{"compound": "PH3 adsorbed on bare Cu(110)", "system": "coverage 0.93 per nm², intact", "method": "r2SCAN+rVV10", "min. d(P–Cu), adsorbate P to surface Cu [angstrom]": 2.20, "min. d(H–Cu), adsorbate H to surface Cu [angstrom]": 1.83, "maximum change in P–H bond length upon adsorption [angstrom]": 0.059}